formula & symmetry & case & observed & functional & result \\
\hline
SrBi3 & Pm-3m & - & - & DFT (r2SCAN) & density 9.20 g/cm³; energy above competing phases 55 meV/atom; cohesive energy 2.64 eV/atom; states at Fermi level 0.44 per eV per atom \\
ZrFe$_6$Ge$_6$ (zirconium iron germanide) & P6/mmm & - & - & DFT (r2SCAN) & density 7.92 g/cm³; energy above competing phases -15 meV/atom; cohesive energy 4.59 eV/atom; states at Fermi level 0.19 per eV per atom \\
AgMgInSe3 & Cm & - & - & r²SCAN+rVV10 & density 4.94 g/cm³; energy above competing phases 24 meV/atom; cohesive energy 3.41 eV/atom \\
IrAu7 & Fm-3m & - & - & DFT (r2SCAN) & density 19.14 g/cm³; energy above competing phases 176 meV/atom; cohesive energy 3.71 eV/atom; states at Fermi level 0.59 per eV per atom \\
Sc$_3$Co$_2$Ge$_3$ (scandium cobalt germanide) & Cmcm & - & - & DFT (r2SCAN) & density 5.93 g/cm³; energy above competing phases 13 meV/atom; cohesive energy 4.86 eV/atom; states at Fermi level 0.35 per eV per atom \\
Ti4O5 & I4/m & - & - & r²SCAN+rVV10 & density 5.04 g/cm³; energy above competing phases 64 meV/atom; cohesive energy 6.77 eV/atom; states at Fermi level 0.38 per eV per atom \\
K$_2$ZrO$_3$ (potassium metazirconate) & Pnma & - & density = 3.3 g/cm³ (single crystal, X-ray density, X-ray diffraction) & DFT (r2SCAN) & density 3.38 g/cm³; energy above competing phases -27 meV/atom; cohesive energy 5.34 eV/atom \\
Fe3Ge & Pm-3m & - & - & DFT (r2SCAN) & density 8.13 g/cm³; energy above competing phases -18 meV/atom; cohesive energy 4.54 eV/atom; states at Fermi level 0.35 per eV per atom \\
Rb$_3$Ag$_3$P$_2$ (rubidium silver phosphide) & R-3m & - & - & DFT (r2SCAN) & density 4.63 g/cm³; energy above competing phases -51 meV/atom; cohesive energy 2.60 eV/atom \\
SrGaSn & P63/mmc & - & - & DFT (r2SCAN) & density 5.38 g/cm³; energy above competing phases -15 meV/atom; cohesive energy 3.27 eV/atom; states at Fermi level 0.17 per eV per atom \\
ThSiTe & I4/mmm & - & ThSiTe (tetragonal, P4/nmm): density = 7.97 g/cm³ (powder, directly measured) & DFT (r2SCAN) & density 7.98 g/cm³; energy above competing phases 32 meV/atom; cohesive energy 5.30 eV/atom; states at Fermi level 0.20 per eV per atom \\
hP12-tungsten diboride & P6$_3$/mmc & - & WB2 (hexagonal): density = 12.75 g/cm³ & DFT (r2SCAN) & density 12.45 g/cm³; energy above competing phases 34 meV/atom; cohesive energy 7.12 eV/atom; states at Fermi level 0.25 per eV per atom \\
BiWSbO$_6$ & C2 & no spin & - & DFT (r2SCAN) & density 7.99 g/cm³; cohesive energy 5.12 eV/atom \\
delafossite copper tantalum nitride & - & - & - & DFT (r2SCAN) & density 9.14 g/cm³; energy above competing phases 147 meV/atom; cohesive energy 6.04 eV/atom \\
antiperovskite Y$_3$TlC & Pm-3m & - & - & DFT (r2SCAN) & density 6.78 g/cm³; energy above competing phases -163 meV/atom; cohesive energy 5.05 eV/atom; states at Fermi level 0.06 per eV per atom \\
CaPbTe$_2$ (calcium lead telluride) & R-3m & - & - & DFT (r2SCAN) & density 6.14 g/cm³; energy above competing phases 23 meV/atom; cohesive energy 3.55 eV/atom \\
BaNi$_4$O$_8$ (barium nickel oxide) & R-3m & - & - & r²SCAN+U & density 4.68 g/cm³; energy above competing phases 48 meV/atom \\
SrWN$_3$ (strontium tungsten nitride) & C2/m & - & - & DFT (r2SCAN) & density 6.86 g/cm³; energy above competing phases 71 meV/atom; cohesive energy 5.63 eV/atom \\
Au-In-Ga compound Au$_2$InGa$_2$ & P-3m1 & - & - & r²SCAN+rVV10 & density 10.67 g/cm³; energy above competing phases 79 meV/atom; cohesive energy 3.44 eV/atom; states at Fermi level 0.33 per eV per atom \\
Cu$_2$CdSiTe$_2$S$_2$ & C2 & - & - & DFT (r2SCAN) & density 5.25 g/cm³; energy above competing phases 58 meV/atom; cohesive energy 3.40 eV/atom \\
SrGe(BO3)2 & R-3 & - & - & DFT (r2SCAN) & density 4.26 g/cm³; energy above competing phases 14 meV/atom; cohesive energy 6.10 eV/atom \\
Mn-Pt compound MnPt$_7$ & Fm-3m & - & - & DFT (r2SCAN) & density 19.44 g/cm³; energy above competing phases 0 meV/atom; cohesive energy 5.65 eV/atom; states at Fermi level 1.15 per eV per atom \\
HfZr$_2$N$_4$ (hafnium zirconium nitride) & Pnma & - & - & DFT (r2SCAN) & density 8.00 g/cm³; energy above competing phases 6 meV/atom; cohesive energy 7.10 eV/atom \\
Ca$_2$Ga$_4$Si$_5$O$_{18}$ & Cccm & - & - & DFT (r2SCAN) & density 3.01 g/cm³; energy above competing phases 40 meV/atom; cohesive energy 5.86 eV/atom \\
defect chalcopyrite ZnGa2S4 & I-4 & - & density = 3.8 g/cm³ (thiogallate) & DFT (r2SCAN) & density 3.77 g/cm³; energy above competing phases -30 meV/atom; cohesive energy 3.60 eV/atom \\
Er-Ni-Cd compound Er$_2$Ni$_2$Cd & P4/mbm & - & - & DFT (r2SCAN) & density 9.87 g/cm³; energy above competing phases 21 meV/atom; states at Fermi level 0.67 per eV per atom \\
CaTlPb2 & P42/mmc & - & - & DFT (r2SCAN) & density 9.36 g/cm³; energy above competing phases 1 meV/atom; cohesive energy 2.81 eV/atom; states at Fermi level 0.53 per eV per atom \\
Li$_6$Ni$_9$FeO$_{20}$ (lithium nickel iron oxide) & P-1 & - & - & r²SCAN+U & density 4.64 g/cm³; energy above competing phases 58 meV/atom \\
Pa2Co6C & Fm-3m & - & - & revTPSS & density 12.42 g/cm³; states at Fermi level 0.29 per eV per atom \\
Tm-Cu-Al compound Tm$_6$Cu$_{16}$Al$_7$ & Fm-3m & - & - & DFT (r2SCAN) & density 8.24 g/cm³; energy above competing phases -15 meV/atom; states at Fermi level 0.45 per eV per atom \\
Nb$_8$InC$_4$ (niobium indium carbide) & C2/m & - & - & DFT (r2SCAN) & density 7.93 g/cm³; energy above competing phases 38 meV/atom; cohesive energy 7.02 eV/atom; states at Fermi level 0.45 per eV per atom \\
beta-zinc molybdenum oxide & - & - & ZnMoO4 (P-1): density = 4.34 g/cm³ & DFT (r2SCAN) & density 5.72 g/cm³; energy above competing phases -28 meV/atom; cohesive energy 5.04 eV/atom \\